When a neutral Zr vacancy in ZrV4W (F-43m) (24-atom cell, from the pure elements) is calculated with PET-MAD-S 1.6 (machine-learned potential), the defect formation energy is 4.76 eV.
We ran PET-OMat-S (machine-learned potential) on a neutral niobium vacancy defect in intermetallic Ta2NbIr (#131) (32-atom supercell, elemental reference states) and found that its defect formation energy is 3.01 eV.
When a neutral In vacancy in Li2InGaSe4 (I-4) (40-atom cell, from the pure elements) is calculated with GGA-PBEsol, the defect formation energy is 4.47 eV.
We ran MACE-MPA-0 (machine-learned potential) on a neutral In vacancy in Hf3Rh2In3 (P31m) (48-atom cell, from the pure elements) and found that its defect formation energy is 1.85 eV.
When a neutral zirconium vacancy defect (site 1 of 2) in zirconium titanium niobium nitride (Zr2TiNb3N6) (#156) (48-atom supercell, elemental reference states) is calculated with HSE (remark: doubtful: it includes the strain energy of another functional's geometry), the defect formation energy is 3.38 eV.
We ran HSE on a neutral O vacancy (site 2 of 3) in GeSi4O10 (F222) (30-atom cell, from the pure elements) (remark: doubtful: two programs disagree under PBEsol) and found that its defect formation energy is 5.96 eV.
When a neutral zirconium antisite on the lead site in zirconium lead antimonide (Zr5Pb3Sb) (#193) (36-atom supercell, elemental reference states) is calculated with GGA-PBEsol, the defect formation energy is 1.80 eV.
When a neutral native palladium interstitial in palladium nickel selenide (PdNi3Se6) (#146) (30-atom supercell, elemental reference states) is calculated with SevenNet-0 (machine-learned potential), the defect formation energy is -0.23 eV.